## alpha-GaN, calcium–beryllium complex (Ca_Ga–Be_Ga), net spin 0 μB at charge 0 and 1 μB at charge -1
DD-r2SCAN results
remark: the carrier changes its orbital on the way; one vibration describes it poorly; from an extrapolated curve; such barriers missed their lab check, and real ones can be far lower
classical capture barrier from the configuration-coordinate curves (electron capture at charge 0): 0.09 eV

## ruthenium (10-10) surface, bare before adsorption, with 13.1 × 10¹⁴ Cl atoms/cm² adsorbed, 0.92 nm² cell
RPBE//r2SCAN+rVV10 results
remark: a rebuilt layer, which a real surface needn't reach; r2SCAN+rVV10 missed its lab check on level shifts; r2SCAN+rVV10's magnetism here may be an artefact
work function: 6.08 eV
change in work function from the unmodified surface: 1.51 eV

## In-Ga-Zn oxide (amorphous, 2:3:1 metal atomic ratio), O atom (of those within 4 Å) whose 1s level changes most at an O vacancy (charge +2)
HSE06 ΔSCF on r2SCAN geometries results
remark: not checked against measurements; a learned potential made the glass; some sites include a lasting rearrangement of the glass
scatter (1σ) of the core-level O 1s binding-energy shift (over 36 sites): 0.51 eV

## AlN:Si,C (rock salt, Si cation fraction 2.08%, C anion fraction 2.08%), stress-free, one quasi-random Al47SiCN47 cell
r2SCAN+rVV10 results
effective coordination number of C: 5.9
mean bond length of C: 1.986 Å

## amorphous SiO2 with 1.4 free OH per nm², etch step (*O)SiF3 + HF(g) + NH3(g) → *OH + NH3(g) + SiF4(g) (HF breaking the last Si-O back bond, with NH3 as the proton's relay; once the site has reacted with 2 HF), at the Si that starts bonded to F at 1.56, F at 1.57, F at 1.58 and O at 1.59 Å, whose 1.59 Å bond breaks, 1.45 nm² cell
HSE06-D3(BJ)//r2SCAN+rVV10 results
remark: not checked against measurements; one patch of a glass that a learned potential made; one site of one small amorphous model; the product is barely a minimum; the surface is metastable, as it has a lower form
reaction energy (from the separated reactants to the adsorbed products, before desorption): -1.04 eV
desorption energy of both gaseous products: 1.14 eV

## aqueous oxidation of the Si-Si bond of SiF3-SiF3 (a cluster model of silicon) by peracetic acid, 3 further explicit waters, etchant at 1 mol/L, an alternative to the lowest path found, multistep oxidation
ωB97M-V/C-PCM//B3LYP-D4 results
remark: this method missed its lab check
Gibbs energy barrier at 25 °C (largest rise from the reactants or any minimum reached first): 31.4 kJ/mol

## In-Ga-Zn oxide (amorphous, 1:4:1 metal atomic ratio), O atom (neighbours Ga at 1.86 Å (which has 5 O), Ga at 1.89 Å (5 O), In at 2.11 Å (5 O)), defect-free, quenched sample 7
LAK ΔSCF on r2SCAN geometries results
remark: not checked against measurements; a learned potential made the glass
core-level O 1s binding-energy shift (relative to its element's mean in the defect-free film): -0.28 eV

## In-Zn-O in the amorphous phase (In:Zn at. ratio 5:1), O atom (bonded to 4 In; 2.74 Å from the defect) at an O vacancy holding one H (charge +1; as H on metal; the missing O was bonded to 3 In and 1 Zn; nearest metals In at 2.1 Å, In at 2.2 Å, In at 2.6 Å, Zn at 3.3 Å and In at 3.4 Å)
r2SCAN results
remark: not checked against measurements; a learned potential made the glass; without the cell's charged background, about 0.2 eV higher per unit of positive charge; with the core hole its sign may differ
initial-state O 1s binding-energy shift (relative to its element's mean in the defect-free film): 0.53 eV
initial-state O 1s binding-energy shift (relative to the same atom without the defect): 0.09 eV

## ordered Mg0.5Zn0.5O (Pmc21), magnesium-site lithium (Li_Mg), an ordered alloy
DD-RSH-CAM results
distance from the Li atom to its nearest neighbour, O (charge +1): 1.87 Å
displacement of the Li atom from the lattice site (charge +1): 0.30 Å
distance from the Li atom to its nearest neighbour, O (charge 0): 1.90 Å
displacement of the Li atom from the lattice site (charge 0): 0.38 Å
distance from the Li atom to its nearest neighbour, O (charge -1): 1.99 Å
displacement of the Li atom from the lattice site (charge -1): 0.02 Å

## rutile TiO2 (P42/mnm), hydrogen–aluminum complex (H_i–Al_Ti), charge -1, spin 1/2, about C1 symmetry, nucleus: O with 3 Ti at 1.87 to 2.03 Å, 2.03 Å from the atom with the most spin, the lower in isotropic coupling's size of 2 such
r2SCAN on HSE06 geometries results
remark: in a test radical the isotropic part was over 25% off the all-electron value
isotropic ¹⁷O hyperfine coupling a: 3.57 MHz
axial ¹⁷O hyperfine coupling b (A∥ = a + 2b): -1.93 MHz

## Ga-Zn-O in the amorphous phase (Ga:Zn at. ratio 1:5), O atom (bonded to 1 Ga and 3 Zn; 2.72 Å from the defect) at an O vacancy (charge 0; the missing O was bonded to 4 Zn; nearest metals Zn at 1.6 Å, Zn at 1.7 Å, Zn at 1.9 Å, Zn at 2.4 Å and Zn at 3.1 Å)
HSE06 on r2SCAN geometries results
remark: such values missed their lab check; a learned potential made the glass
quadrupole coupling C_Q of ¹⁷O: -2.50 MHz

## free-standing (100) slab of tetragonal (P42/nmc) ZrO2 with 8 cation layers, indexed on a 3.6 × 3.6 × 5.2 Å cell, with 1 NH3 taken up on each face per 37 Å² cell
r2SCAN+rVV10 results
remark: not checked against measurements; it may have no barrier to the lower form; only metastable
mean bond length of NH2 bound to 1 cation (at the surface): 2.12 Å
mean Bader charge of NH2 bound to 1 cation (at the surface): -0.62 e
mean bond length of O bound to 3 cations (at the surface): 2.11 Å
mean Bader charge of O bound to 3 cations (at the surface): -1.31 e
mean bond length of OH bound to 2 cations (at the surface): 2.20 Å
mean Bader charge of OH bound to 2 cations (at the surface): -0.73 e